DFT results

Crystal, Symmetry, Functional, Result
Hf2AsS2, "R-3m, no. 166", "r2SCAN, from the Fermi surface", mean plasma frequency 3.54 eV
Li3Al2Ta3O12, "R3, no. 146", r2SCAN, calculated band gap 4.36 eV